Within OFR2, Al3 Mo1 Ni2 [P4/mmm, No. 123] is found to have a mean atomic volume of 12.8 Å3/atom.